DFT results

formula  case  functional  remark  atoms-in-molecules (AIM) Bader charge of Hf [e]  overall QTAIM (Bader) charge of the ligands [e]  outward shift of the Hf atom [Å]  shortest Hf–surface bond length [Å]  remaining back-bond count of the Hf atom to the surface
F-covered monoclinic HfO₂(1̄11), 18.3 F atoms/nm²  top Hf atom (originally bonded to 6 F; already out on the surface, 6.3 Å from its lattice site) carrying 1 py (py = pyridine), surface: rebuilt, cell area: 1.31 nm²  r2SCAN+rVV10  the surface has many rebuilt forms, and lower ones may exist; the surface is metastable, as it has a lower form  2.83  0.19  -1.00  2.06  4
HfF₄ (100) surface  top Hf atom (originally bonded to 6 F) carrying 2 tfac (the surface has 2 F fewer; tfac = trifluoroacetylacetonate), in-plane supercell area: 1.52 nm2  r2SCAN+rVV10  a state may be metastable  2.92  -1.23  -0.01  2.05  5